[DD-r2SCAN] 4H-SiC [P63mc], Al on Si's site, on the hexagonal site of Si, net spin 1 μB at charge 0 and 0 μB at charge -1 (remark: from an extrapolated curve; such barriers missed their lab check, and real ones can be far lower): E_b,p (classical, CC diagram, q = -1 before capture) = 0.03 eV, Marcus barrier height for hole trapping at the defect with charge -1 = 0.00 eV
[r2SCAN] ZnGaInO4 [P2/m], Mg_Zn-Vac_O pair, ordered cations, at the O site with nearest neighbours 3 In + 1 Zn (d_avg = 2.12 Å), spin moment 0 μB in the +2 charge state and 1 μB in the +1 charge state (remark: one charge is never the lowest (negative U); the pair isn't bound at some charges; from an extrapolated curve; such barriers missed their lab check, and real ones can be far lower): classical barrier for electron capture at charge state +2 (configuration-coordinate diagram) = 0.13 eV, Marcus barrier height for electron trapping at the defect with charge +2 = 0.14 eV, Marcus barrier height for hole trapping at the defect with charge +1 = 0.16 eV
[HISS] β-Si3N4 [P6_3/m], Vac_N-Vac_Si pair, nitrogen site having 3 silicon neighbours, mean distance 1.74 Å, excess of spin-up over spin-down worth 0 μB at charge -1 and 1 μB at charge -2, charge -2 relaxed to a metastable form (remark: a lower electronic state was found; one charge is never the lowest (negative U); one vibration describes it poorly; such barriers missed their lab check, and real ones can be far lower): classical barrier for electron capture at charge state -1 (configuration-coordinate diagram) = 0.01 eV, Marcus barrier height for electron trapping at the defect with charge -1 = 0.01 eV, E_b,p (classical, CC diagram, q = -2 before capture) = 0.01 eV, Marcus barrier height for hole trapping at the defect with charge -2 = 0.00 eV
[r2SCAN] wurtzite GaN [P63mc], Ga on N's site, net spin 2 μB at charge 0 and 1 μB at charge -1 (remark: such barriers missed their lab check, and real ones can be far lower): classical barrier for electron capture at charge state 0 (configuration-coordinate diagram) = 0.02 eV, Marcus barrier height for electron trapping at the defect with charge 0 = 0.02 eV, Marcus barrier height for hole trapping at the defect with charge -1 = 1.30 eV
[DD-r2SCAN] monoclinic HfO2, Ag_i defect, M_tot = 1 μ_B at q = +2, M_tot = 0 μ_B at q = +1 (remark: one vibration describes it poorly; the host also self-traps holes; such barriers missed their lab check, and real ones can be far lower): E_b,p (classical, CC diagram, q = +1 before capture) = 0.10 eV, Marcus barrier height for hole trapping at the defect with charge +1 = 0.03 eV
[HSE06] diamond cubic Si [Fd-3m], interstitial H, net spin 1 μB at charge 0 and 0 μB at charge -1, in a metastable form at charge 0 (remark: one charge is never the lowest (negative U); such barriers missed their lab check, and real ones can be far lower): classical barrier for electron capture at charge state 0 (configuration-coordinate diagram) = 0.54 eV, Marcus barrier height for electron trapping at the defect with charge 0 = 0.44 eV, Marcus barrier height for hole trapping at the defect with charge -1 = 0.18 eV
[r2SCAN] β-Ga2O3, N_i defect, total spin moment of 2 μB in the +1 charge state and 1 μB in the 0 charge state, with a metastable structure in the +1 charge state (remark: from an extrapolated curve; such barriers missed their lab check, and real ones can be far lower): classical barrier for electron capture at charge state +1 (configuration-coordinate diagram) = 0.02 eV
[r2SCAN] alpha-quartz SiO2, Fe_Si defect, total spin moment of 4 μB in the 0 charge state and 5 μB in the -1 charge state, with a metastable structure in the -1 charge state (remark: such barriers missed their lab check, and real ones can be far lower): classical barrier for electron capture at charge state 0 (configuration-coordinate diagram) = 1.91 eV, Marcus barrier height for electron trapping at the defect with charge 0 = 2.34 eV, Marcus barrier height for hole trapping at the defect with charge -1 = 0.18 eV